formula & space group & theory & average nearest-neighbor distance at the 12-coordinate Nb site [Å] \\
\hline
monoclinic HfNb & Cm & PBEsol & 3.030 \\
monoclinic Al$_7$CuNb$_2$Ta & Cm & PBEsol & 2.809 \\
monoclinic GeNb$_3$Si$_3$Ta & Pm & PBEsol & 2.894 \\